{"formula": "Ti₂TaMoRh₂ intermetallic", "sg": "P4mm", "xc": "PET-OMat-S (machine-learned potential)", "C44 [GPa]": 39.62, "Poisson's ratio (Hill)": 0.388, "longitudinal sound velocity vl (polycrystalline) [km s⁻¹]": 4.703, "S-wave velocity of the polycrystalline material [km s⁻¹]": 2.016, "Debye temperature from elastic wave velocities [K]": 270.2}
{"formula": "calcium yttrium palladium arsenide (CaYPd₂As₂)", "sg": "P3̄m1", "xc": "PET-OMat-S (machine-learned potential)", "Hill-averaged shear modulus GH [GPa]": 25.75, "isotropic Young's modulus in the Voigt–Reuss–Hill (VRH) scheme [GPa]": 69.56, "C11 [GPa]": 151.1, "C12 [GPa]": 109.2, "C13 [GPa]": 41.80, "C33 [GPa]": 82.66}
{"formula": "Hf₂Mo intermetallic", "sg": "C2/m", "xc": "PBEsol", "atomic volume [Å³/atom]": 19.0}
{"formula": "full-Heusler CrCo₂Ge", "case": "biaxially strained by -4.5% in the (110) plane", "xc": "PBEsol", "orbital magnetic moment of the most magnetic element [Bohr magnetons]": -0.006, "average in-plane normal stress (+ tensile, − compressive) [GPa]": -25.24}
{"formula": "Li₂ZnSn intermetallic", "sg": "F4̄3m", "xc": "HSE06", "E_form [eV atom⁻¹]": -0.36}
{"formula": "hafnium molybdenum phosphide (HfMo₆P₄)", "sg": "P6̄m2", "xc": "PBEsol", "bulk modulus B0 [GPa]": 248}
{"formula": "W₃VS₃Se₅", "sg": "P3m1", "xc": "GAM", "remark": "doubtful: it includes the strain energy of another functional's geometry", "E_form [eV atom⁻¹]": -0.21}
{"formula": "CsRbH2", "sg": "P4/mmm", "case": "-2.4% biaxial strain in the (110) plane", "xc": "PBEsol", "strain along the (110) plane normal [%]": 1.237}
{"formula": "TaPd₂Ni intermetallic", "sg": "I4/mmm", "xc": "r2SCAN", "atomic volume [Å³/atom]": 14.2}
{"formula": "calcium silver bismuth antimonide (Ca₂Ag₈BiSb)", "sg": "P4̄m2", "case": "sheared by +6.75% between the [100] and [001] axes", "xc": "HSE06", "electronic DOS in a window of about ±0.4 eV centered on the Fermi energy [states/eV per atom]": 0.311, "strain energy [meV per atom]": 8.767, "shearing stress [GPa]": 1.846}
{"formula": "Si6CSn4Ge", "sg": "P1", "xc": "PBEsol", "electronic DOS in a window of about ±0.4 eV centered on the Fermi energy [states/eV per atom]": 0.112}
{"formula": "ReFe₂Al intermetallic", "sg": "F4̄3m", "xc": "LDA", "electronic DOS in a window of about ±0.2 eV centered on the Fermi energy [states/eV per atom]": 0.909, "average vF [10⁵ m/s]": 2.051, "spin polarisation near the Fermi level [%]": -26.49, "largest atomic spin magnetic moment [Bohr magnetons]": 1.705}